Simulation summary

Compound, Case, Method, Remark, Result
clean TiN(100) surface, "ordered monolayer of the phosphonic acid C8H19O3P (R-PO(OH)2 → RPO3H* + ½ H2, R = octyl), 3.74 molecules per square nanometre, with 1 in the computational cell", optB88-vdW on rev-vdW-DF2 geometries, not checked against measurements, "reaction energy per molecule (from the uncoated surface and the gas, negative if favourable) -4.10 eV"
bare monoclinic WO3(001), "ordered monolayer of the amine C12H27N (R-NH2 → RNH2*, R = dodecyl), 3.69 molecules per nm², 2 per cell", rev-vdW-DF2, not checked against measurements, "reaction energy per molecule (from the uncoated surface and the gas, negative if favourable) -2.45 eV; reaction energy per area (from the uncoated surface and the gas, negative if favourable) -9.0 eV/nm²"
bare Cu(100), "ordered monolayer of the carboxylic acid C12H24O2 (R-COOH → RCOO* + ½ H2, R = undecyl), 3.94 molecules per nm², 1 per cell", r2SCAN+rVV10 on rev-vdW-DF2 geometries, not checked against measurements, "reaction energy per molecule (from the uncoated surface and the gas, negative if favourable) -2.09 eV; work function of the uncoated surface 4.66 eV"
bare (-111) surface of the monoclinic polymorph of HfO2, "ordered monolayer of the thiol C11H24OS (R-SH → RS* + H*, R = 11-hydroxyundecyl, H* on a surface anion), 4.58 molecules per square nanometre, with 2 in the computational cell", BEEF-vdW on rev-vdW-DF2 geometries, "not checked against measurements; protons moved, so the layer isn't quite the equation's product", "reaction energy per molecule (from the uncoated surface and the gas, negative if favourable) -1.33 eV"
"hydroxylated α-Al2O3(0001), with 15.3 bridging OH per nm²", "ordered monolayer of the silanetriol C2H8O3Si (O-H* + R-Si(OH)3 → O-Si(OH)2R* + H2O, R = ethyl), 3.41 molecules per nm², 2 per cell", rev-vdW-DF2, not checked against measurements; the silanes aren't cross-linked, "reaction energy per molecule (from the uncoated surface and the gas, negative if favourable) -0.68 eV; reaction energy per area (from the uncoated surface and the gas, negative if favourable) -2.3 eV/nm²"
bare Co(0001) substrate, "ordered monolayer of the amine C12H27N (R-NH2 → RNH2*, R = dodecyl), 3.81 molecules per square nanometre, with 1 in the computational cell", r2SCAN+rVV10 on rev-vdW-DF2 geometries, not checked against measurements, "reaction energy per molecule (from the uncoated surface and the gas, negative if favourable) -1.85 eV; work function of the uncoated surface 5.12 eV"
bare Ru(0001), "ordered monolayer of the phosphonic acid C12H27O3P (R-PO(OH)2 → RPO3* + H2, R = dodecyl), 3.97 molecules per nm², 1 per cell", optB88-vdW on rev-vdW-DF2 geometries, not checked against measurements, "reaction energy per molecule (from the uncoated surface and the gas, negative if favourable) -3.34 eV"
bare anatase TiO2(101), "ordered monolayer of the thiol C12H26S (R-SH → RS* + H*, R = dodecyl, H* on a surface anion), 2.58 molecules per nm², 1 per cell", optB88-vdW on rev-vdW-DF2 geometries, "not checked against measurements; protons moved, so the layer isn't quite the equation's product", "reaction energy per molecule (from the uncoated surface and the gas, negative if favourable) -2.22 eV"
bare W(110) substrate, "ordered monolayer of the alkyne C6H10 (R-C≡CH → RCC* + ½ H2, R = butyl), 4.72 molecules per square nanometre, with 1 in the computational cell", rev-vdW-DF2, not checked against measurements, "reaction energy per molecule (from the uncoated surface and the gas, negative if favourable) -3.93 eV; reaction energy per area (from the uncoated surface and the gas, negative if favourable) -18.5 eV/nm²; work function of the uncoated surface 5.09 eV"
α-cristobalite SiO2(101) with 4.9 single silanols per nm², "ordered monolayer of the silanetriol C11H26O3Si (O-H* + R-Si(OH)3 → O-Si(OH)2R* + H2O, R = undecyl), 4.9 molecules per nm², 2 per cell", r2SCAN+rVV10 on rev-vdW-DF2 geometries, not checked against measurements; the silanes aren't cross-linked, "reaction energy per molecule (from the uncoated surface and the gas, negative if favourable) -1.52 eV"
bare Cu2O(111), "ordered monolayer of the thiol C11H24S (R-SH → RS* + H*, R = undecyl, H* on a surface anion), 3.23 molecules per nm², 1 per cell", r2SCAN+rVV10 on rev-vdW-DF2 geometries, not checked against measurements; a non-stoichiometric surface may be more stable; includes a rearrangement of the surface, "reaction energy per molecule (from the uncoated surface and the gas, negative if favourable) -2.68 eV"
bare (-111) surface of the monoclinic polymorph of ZrO2, "ordered monolayer of the carboxylic acid C19H38O2 (R-COOH → RCOO* + H*, R = octadecyl, H* on a surface anion), 4.51 molecules per square nanometre, with 2 in the computational cell", BEEF-vdW on rev-vdW-DF2 geometries, not checked against measurements, "reaction energy per molecule (from the uncoated surface and the gas, negative if favourable) -2.46 eV"